DFT results

Q: What does HSE06 hybrid DFT give for Si on C's site near the interface of SiO2 on 4H-SiC(11-20) (3.8 Å into the 4H-SiC from interface 1, at a site bonded to 4 Si) (remark: one site in one model; this method missed its lab check)?
A: The defect level (+1/0) above EV of 4H-SiC is 0.29 eV, the ε(+1/0) relative to the conduction band minimum of 4H-SiC, measured downward is 2.85 eV, the Et − Ev (+1/0), a-SiO2 is 2.68 eV and the Ec − E(+1/0), amorphous SiO2 is 4.79 eV.